Calculations on the reaction O-[C4H12NSi]* + Zr(NMe2)4 → O-Zr(NMe2)3* + [C4H12NSi]NMe2 (Zr(NMe2)4 = tetrakis(dimethylamido)zirconium) at a full inhibitor layer of bis(dimethylamino)dimethylsilane (bound by SiMe2(NMe2)2 + H* → SiC4H12N* + C2H7N; 2.1 per nm²), less one molecule per cell, on non-crystalline SiO2 with 4.1 surface OH groups per square nanometer (1.45 nm² slab cell, gas phase at 10 Pa) with transition-state theory on r2SCAN+rVV10 (remark: not checked against measurements; one patch of a glass that a learned potential made; the reference layer relaxed to a lower form; the slab has a lower form; with estimated vibrations) yield a log10 A (s⁻¹), reaction from the adsorbed state, 250 °C of 9.9 and a log10 k_fwd (k_fwd in s⁻¹, adsorbed reactant) at 250 °C of -2.9.

With transition-state theory on r2SCAN+rVV10, we obtain for the reaction AlCl3 → AlCl2* + Cl* at a full inhibitor layer of (dimethylamino)trimethylsilane (bound by SiMe3(NMe2) → SiC5H14N* + ½ H2; 1.9 per nm²), less one molecule per cell, on bare Ru(0001) slab (1.57 nm² slab cell, gas phase at 10 Pa) (remark: not checked against measurements; an unconfirmed saddle; with estimated vibrations) a log10 A (s⁻¹), reaction from the adsorbed state, 250 °C of 13.1 and a log10 k_fwd (k_fwd in s⁻¹, adsorbed reactant) at 250 °C of 12.0.